[RPBE//rev-vdW-DF2] the reaction Ru(cymene)* → Ru(cyclo[C(CH(CH3)2)CHCHC(CH2)CHCH])* + H* on Ru(0001), cymene: p-cymene (remark: this method puts whole depositions too far uphill): reaction energy at infinite separation of the adsorbed species = 0.61 eV
[RPBE//rev-vdW-DF2] the reaction MoF5* + BH2* → MoF4* + BH2F* on Mo(110) (remark: this method puts whole depositions too far uphill): reaction energy at infinite separation of the adsorbed species = -0.25 eV
[r2SCAN+rVV10] W(110) (clean surface), reaction [I]* + Hf(NMe2)4 → NMe2* + [I]Hf(NMe2)3 (Hf(NMe2)4 = tetrakis(dimethylamido)hafnium) at a full inhibitor layer of iodoethane (bound by EtI → C2H4* + I* + ½ H2; 2.7 per nm²), less one molecule per cell,, simulation cell cross-section 1.48 nm² (remark: not checked against measurements; the reference layer relaxed to a lower form): reaction energy from the separated reactants to the adsorbed products = -1.04 eV, overall reaction energy, separated reactants to separated products = -0.19 eV
[rev-vdW-DF2//r2SCAN+rVV10] hydroxylated α-cristobalite SiO2(101) with 4.9 single silanols per nm², reaction O-Mo(NMe2)3* → O-MoH(NMe2)2* + MeN=CH2 (β-hydride elimination; following O-H* + Mo(NMe2)4 → O-Mo(NMe2)3* + HNMe2; the grafted Mo is bonded to one O of the surface), periodic surface cell, 1.63 nm² (remark: not checked against measurements; a structure isn't fully relaxed): reaction energy ΔEr to the isolated products = 2.02 eV, E_des (product) = 1.56 eV
[optB88-vdW//rev-vdW-DF2] B–H bond scission of BH* to B* + H* over Cu(111) (remark: not checked against measurements): reaction energy at infinite separation of the adsorbed species = 1.04 eV
[rev-vdW-DF2//r2SCAN+rVV10] monoclinic-phase HfO2(-111) with no adsorbates, reaction MoF6 → MoF5* + F* (dissociative adsorption), periodic surface cell, 1.31 nm² (remark: not checked against measurements; a further reaction gives a lower product): E(product) − E(separated reactants) = -2.71 eV
[r2SCAN+rVV10//rev-vdW-DF2] reaction cyclo[C(CH3)(O)CHCHCHCH]* → (MeCp)* + O* on Rh(111) (remark: not checked against measurements; the slab's lower magnetic state isn't used): reaction energy at infinite separation of the adsorbed species = -1.05 eV
[ωB97M-V//r2SCAN+rVV10] H-precovered Si0.5Ge0.5(001)-(2×1), reaction site excepted, reaction Cl* + H* → HCl(g) (recombinative desorption) at the two atoms of one dimer (Si-Cl and Si-H), periodic surface cell, 2.46 nm² (remark: not checked against measurements; one random arrangement of the alloy): reaction energy ΔEr to the isolated products = 3.15 eV